Calculated properties

Crystal; Symmetry; System; Theory; Theoretical min. direct gap [eV]; measured
orthorhombic perovskite LaGaO₃; -; -; HISS; 6.503; band gap = 4.4 eV (orthorhombic perovskite)
Rb2PdH6; Fm-3m; at 3 GPa; HSE06 hybrid DFT; 4.315; -
rhombohedral CaZn₃SeTe₃; R3m, no. 160; P = 2 GPa; r2SCAN meta-GGA; 1.972; -
tetragonal LiLaS₂; I4₁/amd, no. 141; -; B1WC; 3.259; -